{"compound": "Hf2Ni8AsP3", "space_group": "Amm2", "method": "revTPSS", "density of states within about 0.4 eV of the Fermi energy [states/eV per atom]": 0.681}
{"compound": "Ge₂SiC", "space_group": "Pmm2", "system": "substitutional phosphorus on the carbon site, 12.5% P doping", "method": "r2SCAN", "remark": "doubtful: the cells may differ in a second way, such as a distortion that only some of them made, so their differences needn't come from the stated change", "density of states within about 0.4 eV of the Fermi energy [states/eV per atom]": 0.115}
{"compound": "Ti₂GaC MAX phase", "method": "PBEsol", "density of states within about 0.4 eV of the Fermi energy [states/eV per atom]": 0.375}
{"compound": "BaPd₂As₂", "space_group": "P4/mmm", "method": "r2SCAN", "density of states within about 0.4 eV of the Fermi energy [states/eV per atom]": 0.450}
{"compound": "ZrSnSe₄", "space_group": "P2/m", "method": "PBE", "density of states within about 0.4 eV of the Fermi energy [states/eV per atom]": 0.244}
{"compound": "LiPd₂Sn", "space_group": "Fm-3m", "system": "neutral tin-on-lithium antisite defect, 32-atom supercell", "method": "LDA", "density of states within about 0.4 eV of the Fermi energy [states/eV per atom]": 0.387}
{"compound": "Ti₂VN₃", "space_group": "I4/mmm", "method": "vdW-DF-C09", "density of states within about 0.4 eV of the Fermi energy [states/eV per atom]": 0.551}
{"compound": "Ga₃N₂As", "space_group": "P3m1", "system": "substitutional oxygen on the nitrogen site (site 1 of 2), 1-in-8 replacement", "method": "LAK", "density of states within about 0.4 eV of the Fermi energy [states/eV per atom]": 0.119}
{"compound": "PdCuIn4", "space_group": "I422", "method": "PBEsol", "density of states within about 0.4 eV of the Fermi energy [states/eV per atom]": 0.396}
{"compound": "Co₃Ag", "space_group": "Pm-3m", "method": "r2SCAN", "density of states within about 0.4 eV of the Fermi energy [states/eV per atom]": 0.776, "spin polarization near the Fermi level [%]": -67.34, "largest atomic spin magnetic moment [Bohr magnetons]": 2.017}
{"compound": "AlCu", "space_group": "R-3m", "method": "r2SCAN", "density of states within about 0.4 eV of the Fermi energy [states/eV per atom]": 0.296}
{"compound": "oP10-iron tetraboride", "system": "substitutional carbon on the boron site (7-fold site), 12.5% C doping", "method": "PBEsol", "density of states within about 0.4 eV of the Fermi energy [states/eV per atom]": 0.475}
{"compound": "Fe4CoPdNi2", "space_group": "Amm2", "method": "r2SCAN", "density of states within about 0.4 eV of the Fermi energy [states/eV per atom]": 0.743, "spin polarization near the Fermi level [%]": -65.02, "largest atomic spin magnetic moment [Bohr magnetons]": 3.022}
{"compound": "Ta₆CN₂", "space_group": "P312", "system": "neutral interstitial oxygen, 27-atom supercell", "method": "revTPSS", "density of states within about 0.4 eV of the Fermi energy [states/eV per atom]": 0.361}
{"compound": "orthorhombic Ag₃Sn", "method": "PBEsol", "density of states within about 0.4 eV of the Fermi energy [states/eV per atom]": 0.260}
{"compound": "Mo₃B", "space_group": "Cmcm", "method": "optB88-vdW", "density of states within about 0.4 eV of the Fermi energy [states/eV per atom]": 0.668}
{"compound": "alpha-SnO", "space_group": "P4/nmm", "system": "Cl substituting for O, 1 in 16", "method": "PBE+D3(BJ)", "density of states within about 0.4 eV of the Fermi energy [states/eV per atom]": 0.072}
{"compound": "Pt2Pd2GeSi3", "space_group": "Pm", "system": "Bi substituting for Si (site 3 of 3), under -1.6% of biaxial strain in the (001) plane (on the ordered crystal's own axes), 16.7% Bi", "method": "PBEsol", "density of states within about 0.4 eV of the Fermi energy [states/eV per atom]": 0.371}
{"compound": "Ni3Sn", "space_group": "P63/mmc", "system": "Pb substituting for Sn, 1 in 6", "method": "PBEsol", "density of states within about 0.4 eV of the Fermi energy [states/eV per atom]": 0.762}
{"compound": "Ir3Ge7-type molybdenum antimonide", "system": "substitutional lead on the antimony site (7-fold site), 1-in-28 replacement", "method": "r2SCAN", "remark": "doubtful", "density of states within about 0.4 eV of the Fermi energy [states/eV per atom]": 0.730}
{"compound": "MgRuN₂", "space_group": "R3m", "system": "neutral interstitial hydrogen, 28-atom supercell", "method": "LDA", "density of states within about 0.4 eV of the Fermi energy [states/eV per atom]": 0.501}
{"compound": "HfTiSi2", "space_group": "Pmn21", "system": "As substituting for Si (next to 3 Hf, 2 Si and 4 Ti), 1 in 16", "method": "PBE", "density of states within about 0.4 eV of the Fermi energy [states/eV per atom]": 0.365}
{"compound": "MoReS₄", "space_group": "C2/m", "method": "r2SCAN", "density of states within about 0.4 eV of the Fermi energy [states/eV per atom]": 0.397}
{"compound": "Hf₂Mn", "space_group": "Fd-3m", "system": "substitutional magnesium on the manganese site, 1-in-8 replacement", "method": "r2SCAN", "density of states within about 0.4 eV of the Fermi energy [states/eV per atom]": 0.879}
{"compound": "ZrCuSi2", "space_group": "P4/nmm", "method": "PBE", "remark": "doubtful", "density of states within about 0.4 eV of the Fermi energy [states/eV per atom]": 0.352}
{"compound": "W₄SnMo₃S₁₆", "space_group": "P-6m2", "method": "LDA", "density of states within about 0.4 eV of the Fermi energy [states/eV per atom]": 0.242}
{"compound": "GeSi₄C₄Sn", "space_group": "P3m1", "method": "GFN1-xTB (tight binding)", "density of states within about 0.4 eV of the Fermi energy [states/eV per atom]": 0.093}
{"compound": "Ta4WC5", "space_group": "R-3m", "method": "r2SCAN", "density of states within about 0.4 eV of the Fermi energy [states/eV per atom]": 0.334}
{"compound": "Mo2PAs3", "space_group": "Cm", "system": "Sn substituting for P, 1 in 6", "method": "r2SCAN", "density of states within about 0.4 eV of the Fermi energy [states/eV per atom]": 0.325}
{"compound": "GeSi₂C₂Sn", "space_group": "P3m1", "system": "neutral silicon-on-tin antisite defect, 24-atom supercell", "method": "AM05", "density of states within about 0.4 eV of the Fermi energy [states/eV per atom]": 0.120}
{"compound": "CoPt₂NiSi₄", "space_group": "Pm", "system": "substitutional copper on the nickel site, 1-in-4 replacement", "method": "PBEsol", "density of states within about 0.4 eV of the Fermi energy [states/eV per atom]": 0.265}
{"compound": "Hf₄C₃N", "space_group": "Pm-3m", "system": "neutral interstitial oxygen, 32-atom supercell", "method": "SCAN", "density of states within about 0.4 eV of the Fermi energy [states/eV per atom]": 0.157}